Simulation summary

Within PBEsol ΔSCF on r²SCAN+rVV10 geometries, an Al atom (bonded to H and 2 C, and to O of the surface) of intact adsorbed AlHMe2 on SiO2(101) (α-cristobalite, single SiOH: 4.9 nm⁻²) (coverage 0.61 per nm²) (remark: not checked against measurements) is found to have a core-level Al 2p3/2 binding-energy shift (relative to Al bonded to H and 2 C in gaseous AlHMe2) of -1.18 eV.
an isolated pair of neutral Ni and Rh atoms (lowest electronic state found, head-on collision, by centre-of-mass energy) was studied in scalar-relativistic r²SCAN (remark: not checked against measurements), where its distance of closest approach (at 1 eV) equals 1.677 Å, its distance of closest approach (at 3 eV) equals 1.604 Å, its distance of closest approach (at 10 eV) equals 1.456 Å, its distance of closest approach (at 30 eV) equals 1.266 Å, its distance of closest approach (at 100 eV) equals 1.030 Å and its distance of closest approach (at 300 eV) equals 0.812 Å.
An O atom (neighbours Ga at 1.88 Å (which has 3 O), Zn at 1.95 Å (4 O), Zn at 2.01 Å (4 O), In at 2.39 Å (5 O); 2.67 Å from the defect) at an O vacancy holding one H (charge -1; as H on metal; the missing O was bonded to 1 In, 1 Ga and 1 Zn; nearest metals Ga at 2.0 Å, In at 2.1 Å, Zn at 2.4 Å, In at 3.2 Å and Zn at 3.5 Å) in amorphous oxide with a metal composition of In:Ga:Zn = 1:1:4 was studied in HSE06 ΔSCF on r²SCAN geometries (remark: not checked against measurements; a learned potential made the glass; it may ionize in a larger cell; metals trap two of the electrons, and in HSE06 such forms are almost never as stable as charge +1; without the cell's charged background, about 0.2 eV higher per unit of positive charge), where its core-level O 1s binding-energy shift (relative to its element's mean in the defect-free film) equals -0.21 eV.
gaseous Mo(CH3N(CH3)NH)F5 was studied in ωB97X-D3(BJ), where its dipole moment equals 7.95 D.
Within r2SCAN, the Σ11 (110) twist grain boundary in bcc W (remark: not checked against measurements) is found to have a work of separation to the crystal's plain, relaxed faces of 5.60 J/m² and a work of cleaving the perfect crystal on the boundary's planes of 7.05 J/m².
Within B3LYP-D4/C-PCM, the breaking of the Ge–F bond in aqueous [GeF4-F]⁻ by the OH⁻ ion (3 further explicit waters, etchant at 1 mol/L, associative path) (remark: this method missed its lab check; continuum solvation is poor at so high a charge) is found to have a Gibbs energy rise at 25 °C (between the two points that set ωB97M-V's barrier) of 58.9 kJ/mol.
Within HSE06 (relaxed in HSE06), two H trapped at one O vacancy in amorphous In–Ga–O with an In:Ga cation ratio of 1:1 (Fermi level at the conduction band minimum, against ½O2 and ½H2) (remark: a learned potential made the glass; not checked against measurements) is found to have a standard deviation over sites of the formation energy (charge +2) of 0.33 eV and a standard deviation over sites of the formation energy (charge 0) of 0.23 eV.
Ge–Sn bond cleavage in GeF3-SnH3 (a cluster model of GeSn) by OH⁻ in aqueous solution (3 further explicit waters, etchant at 1 mol/L, associative path) was studied in r²SCAN-D4/SMD//B3LYP-D4 (remark: this method missed its lab check; no saddle was found, so a constrained structure stands in for it), where its Gibbs energy of the first transition state relative to the separated reactants (Ge-O forms and H transfer, 25 °C) equals 37.3 kJ/mol.
Within r²SCAN+rVV10//rev-vdW-DF2, the reaction acac* → CH3C(O)CHC(CH2)O* + H* on Si-terminated PtSi(011) (axes b < a < c) (acac: acetylacetonate) (remark: not checked against measurements) is found to have a reaction energy (each species adsorbed separately) of -0.81 eV.
Within r2SCAN, interstitial oxygen in amorphous indium gallium zinc oxide (In:Ga:Zn = 1:2:1) (at a site where it rests at charge 0 as a peroxide ion, with O bonded to Ga at 1.89 Å, Zn at 2.09 Å, and O bonded to Zn at 2.03 Å, In at 2.16 Å) (remark: a learned potential made the glass; not checked against measurements, and a related check on crystals missed; a single hole may be bound too weakly; one site in one model; a lower form of another sort isn't counted) is found to have an effective correlation energy U of -1.14 eV.
a substrate-free HfO2 film with a thickness of 8 cation layers, cut parallel to the (101) plane of the polar Pca21 crystal (polar axis c, 1×2 cell, with 1 × (OH⁻ added on the positive face and H⁺ added on the negative face) per 73 Å² cell) was studied in one-shot HSE06 on r²SCAN+rVV10 orbitals and geometries (remark: this method missed its lab check; sensitive to the arrangement of H; the k-mesh can miss a band edge), where its ionisation energy (from the bulk band edge, polarization's positive face) equals 6.93 eV and its ionisation energy (from the bulk band edge, polarization's negative face) equals 7.86 eV.
Within harmonic transition-state theory on r²SCAN+rVV10//rev-vdW-DF2, the dissociation of adsorbed Ru(acac)3 into adsorbed Ru(CH3C(O)CHC(CH2)O)(acac)2 and adsorbed H on Ru(10-11) (acac: acetylacetonate) (remark: the same calculation in rev-vdW-DF2 missed its lab check on barriers; close to its periodic image, so may depend on the cell's size; the barrier may be far too high, as the path may not begin at the reactant's lowest pose) is found to have a log10 of the forward rate constant in s⁻¹ (200 °C) of 7.4, a log10 of the forward rate constant in s⁻¹ (300 °C) of 8.4, a log10 of the forward rate constant in s⁻¹ (400 °C) of 9.2 and a log10 of the backward rate constant in s⁻¹ (300 °C, per site at unit coverages) of 1.6.
Within r²SCAN+rVV10, InP(110) slab, initially bare, with H surface coverage of 16.3 atoms per square nanometre (1.47 nm² cell) (remark: a rebuilt layer, which a real surface needn't reach) is found to have a number of broken back bonds in the cell of 12.
An O atom (neighbours Ga at 1.87 Å (which has 4 O), Ga at 1.98 Å (5 O), In at 2.16 Å (5 O); 2.53 Å from the defect) at interstitial H (charge 0; as H on metal; nearest metals In at 2.0 Å, Ga at 2.1 Å, Ga at 2.7 Å, Ga at 2.7 Å and In at 2.8 Å) in InGaZnO4 quenched into the amorphous state at 3 K ps⁻¹ was studied in r2SCAN (remark: a learned potential made the glass; the structure isn't a minimum in HSE06; this form is never the stable one in HSE06), where its isotropic ¹⁷O hyperfine coupling equals -10.4 MHz, its principal ¹⁷O hyperfine value (smallest in size) equals 4.8 MHz, its principal ¹⁷O hyperfine value (middle in size) equals 5.2 MHz and its principal ¹⁷O hyperfine value (largest in size) equals -41.2 MHz.
Within r²SCAN+rVV10, Ti cluster with 3 atoms on H-covered Si(111), at one H per top Si atom (lowest form found, including any reaction with the surface) (remark: it reacts with the surface, and a lower structure may well be missing) is found to have a shortest Ti-Ti distance within the cluster of 2.44 Å, a shortest distance to a surface H atom of 1.88 Å, a net Bader charge on the cluster of 3.49 e, a net Hirshfeld spin moment on the cluster of 1.8 μB and an adhesion energy against the free cluster frozen in this shape (positive if bound) of 8.27 eV.
Within r2SCAN, interstitial H in alpha-Al2O3 (R-3c) (charge -1, atom: Al with 1 H at 1.65 Å and 6 O at 1.87 to 2.16 Å, 1.6 Å from the defect) is found to have a Bader charge of Al (ground state) of 2.50 e and a change in the Bader charge of Al (from the perfect crystal) of -0.01 e.
Within HSE06 on r²SCAN+rVV10 geometries, Mg and Si co-doped wurtzite GaN (8.33% and 8.33% of cation sites, respectively) (stress-free, one quasi-random Ga40Mg4Si4N48 cell, uniform polarization reversal through the layered hexagonal structure) (remark: not checked against measurements) is found to have a switching barrier of 443.5 meV per formula unit.
cyclo[CH(O)CHCHCHCH](ads) + O(ads) → cyclo[CCH(O)CHCHCH](ads) + OH(ads) on Rh(211) was studied in harmonic transition-state theory on RPBE//rev-vdW-DF2, where its log10 of the forward rate constant in s⁻¹ (200 °C, per site at unit coverages) equals -6.5, its log10 of the forward rate constant in s⁻¹ (300 °C, per site at unit coverages) equals -3.1, its log10 of the forward rate constant in s⁻¹ (400 °C, per site at unit coverages) equals -0.7 and its log10 of the backward rate constant in s⁻¹ (300 °C, per site at unit coverages) equals 1.0.
Within HSE06, a missing gallium atom (VGa) in gallium(III) arsenide (in its lowest form at each charge) is found to have a relaxation volume (charge -3, Fermi level at the valence band top) of -13.5 Å³, a relaxation volume (charge -3, Fermi level at the conduction band bottom) of -69.8 Å³, a slope of the formation energy with tensile biaxial strain in the (001) plane (charge -3, Fermi level at the valence band top) of 70 meV/% and a slope of the formation energy with tensile strain under uniaxial stress along [110] (charge -3, Fermi level at the valence band top) of 34 meV/%.
Within PBE0-D3(BJ)/SMD//B3LYP-D4, the transformation of Si(NH2)3(NHSiH3) plus H2O into SiH3(NH2) plus Si(OH)(NH2)3 under aqueous conditions (undissociated molecules at 1 mol/L in pure water, no explicit solvent) (remark: checked against only a few measurements) is found to have a Gibbs energy of reaction at 25 °C of -36.6 kJ/mol.
Within PBE0-D3(BJ)//ωB97X-D3(BJ), dissociative electron capture by gaseous NbOBr3 to give NbOBr2⁻ and atomic bromine (remark: not checked against measurements) is found to have a thermochemical threshold energy at 0 K of 1.54 eV.
Cobalt at an interstitial site (Co_i) in hexagonal molybdenum monophosphide (P-6m2, No. 187) was studied in PBEsol on r²SCAN geometries (remark: not checked against measurements), where its solution energy (against bulk Co) equals 2.27 eV.
polar orthorhombic (space group No. 29) Hf0.5Zr0.5O2 co-substituted with Gd (6.25% of cation sites) and Si (3.12% of cation sites) plus compensating O-site vacancies (1.56% of O sites) (stress-free, one quasi-random Zr15Hf14Gd2SiO63 cell, uniform polarization reversal through the tetragonal structure) was studied in r²SCAN+rVV10 (remark: 4f levels left out), where its volume per cation site (at the transition state) equals 33.87 Å³ and its theoretical band gap (at the transition state) equals 4.04 eV.
Within HISS, oxygen at an interstitial site (O_i) in beta-trisilicon tetranitride (net spin 1 μB at charge +1 and 0 μB at charge 0, in a metastable form at charge 0) (remark: such values missed their lab check) is found to have a relaxation energy (charge +1, from the geometry of charge 0) of 1.11 eV, a Huang Rhys factor (charge +1, from the geometry of charge 0) of 15, an effective phonon energy (charge +1, along the +1/0 configuration coordinate) of 65 meV, a relaxation energy (charge 0, from the geometry of charge +1) of 1.24 eV, a Huang Rhys factor (charge 0, from the geometry of charge +1) of 16 and an effective phonon energy (charge 0, along the +1/0 configuration coordinate) of 70 meV.
the 180° domain wall on (10-10) in wurtzite ZnO (the zigzag inversion boundary IDB*) was studied in r2SCAN (remark: not checked against measurements), where its wall energy equals 167.3 mJ/m² and its change in polarization across the wall equals 169.3 μC/cm².
O vacancy with added N near the amorphous Al2O3/amorphous InGa3Zn2O8 interface (1.1 Å into the amorphous InGa3Zn2O8 from interface 1) was studied in r2SCAN (remark: one site in one model; not checked against measurements), where its binding energy (positive if bound) relative to a free N atom (charge 0 before and after) equals 4.59 eV.
Within r²SCAN+rVV10, Cl2 on p(2×2)-O/Ir(111), 0.25 ML O in fcc hollows (coverage 0.98 per nm², intact) (remark: at best metastable, as a reacted form is lower in r2SCAN+rVV10) is found to have a deformation energy of the surface of 0.06 eV, a deformation energy of the adsorbate of 0.43 eV, an interaction energy of the deformed adsorbate and surface of -1.59 eV, a nonlocal dispersion term of the adsorption energy of -0.30 eV, a zero-point energy change on adsorption of 0.01 eV and a highest harmonic wavenumber of the adsorbate of 288 cm-1.
Within r2SCAN, an Al atom (bonded to 8 Ti at 2.65 to 2.92 Å; in the electrode's outer plane) in a stack of a-HfO2 between two Ti3AlC(001) contacts (remark: one small model of the interface; the stack's own moments are left out) is found to have a Bader charge of Al (ground state) of -1.15 e.
Within LAK on r²SCAN geometries, an O atom (bonded to 3 In; 3.03 Å from the defect) at an O vacancy holding one H (charge +1; as H on metal; the missing O was bonded to 3 In and 1 Ga; nearest metals In at 2.0 Å, Ga at 2.0 Å, In at 2.7 Å, In at 3.3 Å and Ga at 3.6 Å) in amorphous In-Ga-Zn oxide (In:Ga:Zn = 2:1:1) (remark: such values missed their lab check; a learned potential made the glass) is found to have a quadrupole coupling C_Q of ¹⁷O of 4.80 MHz.
the reaction Ta((CH3)3CN)(N(CH3)2)3* → Ta((CH3)3CN)(CH3NCH2)(N(CH3)2)2* + H* on Al-terminated Al3Ta(110) was studied in RPBE//rev-vdW-DF2 (remark: the barrier may be too low, as DFT didn't follow the whole path), where its energy of the transition state relative to the gas-phase reactant equals 1.63 eV.
Within harmonic transition-state theory on RPBE//rev-vdW-DF2, the dissociation of adsorbed Ta(NH)I5 to adsorbed TaI5 and NH on N-terminated ε-TaN(10-11) (remark: a pose with a barely broken bond is lower; the path may rise further; the barrier may be far too high, as the path may not begin at the reactant's lowest pose; only an estimate, as no saddle converged; a reactant or product has no intact minimum) is found to have a log10 of the forward rate constant in s⁻¹ (200 °C) of 12.9, a log10 of the forward rate constant in s⁻¹ (300 °C) of 12.9 and a log10 of the forward rate constant in s⁻¹ (400 °C) of 13.0.
Within r²SCAN+rVV10, the reaction RuCpEt(CO)2 → Ru(C5H5)Et(CO)* + CO (RuCpEt(CO)2 = dicarbonyl(cyclopentadienyl)(ethyl)ruthenium) on non-crystalline TiO2 with 4.1 surface OH groups per square nanometer (1.46 nm² cell) (remark: one patch of a glass that a learned potential made) is found to have a Bader charge of the reacting O atom at the transition state of -1.18 e, a Bader charge of the reacting Ru atom at the transition state of 0.86 e and a Bader charge of the reacting C atom at the transition state of 1.00 e.